Simulation summary

| Crystal | System | Method | Remark | System potential energy measured from that of the unperturbed target and the free projectile [eV] |
|---|---|---|---|---|
| clean W(100) | one impact of a neutral 25 eV He atom, incident along the normal, on a line that passes 1.41 Å from W at the top and 1.74 Å from W at the top, slab at 0 K, at the moment of the greatest force on the projectile | RPBE on r2SCAN geometries | not checked against measurements; one trajectory, not a mean | 20.63 |